Q: What does PBEsol give for the band of the symmetric C-H stretch of CH3 bonded to Ga (2 modes per cell) at the reacting site after the step Hf-O-H* + GaMe3 → Hf-O-GaMe2* + CH4 (earlier: HfCl4 binds at O-H and loses Cl as HCl, then H2O replaces the grafted group's Cl with OH, releasing HCl (three times)) on α-cristobalite SiO2(101) with 4.9 single silanols per nm² (1.6 nm² cell) (remark: such values missed their lab check in r2SCAN+rVV10; the product may have lower forms)?
A: The intensity-weighted band centre (harmonic) is 2959 1/cm.